Task: estimate the EAM (force field) result for CoCu [No. 187].
Answer: bulk modulus B0 141 GPa